Ge<sub>2</sub>Au<sub>2</sub>Te<sub>5</sub> in P-3m1, uniaxial [1-100] strain of -2.4%
functional: rev-vdW-DF2
remark: doubtful
density of electronic states g(E) within roughly 0.2 eV on either side of the Fermi level: 0.401 states/eV per atom